Q: What does rev-vdW-DF2 give for the band of the antisymmetric Si-N stretch of NH bonded to two Si (one mode per cell) on β-Si3N4(0001) with 6.0 OH and 6.0 NH per nm² (1.5 nm² cell)?
A: The average length of the stretching bonds is 1.728 Å.

Task: estimate the rev-vdW-DF2 result for the band of the Si-H stretch of SiH bonded to Cl and two Si (one mode per cell) at the reacting site before the step Cl* + H* → HCl(g) (with one atom from each of two neighbouring top atoms that aren't dimerised (SiH-Cl and SiH-H); each site atom also has an outer H) on Si(001)-(2×1) slab with the remaining surface sites passivated by hydrogen (computational cell 2.4 nm² in area).
Answer: average length of the stretching bonds 1.503 Å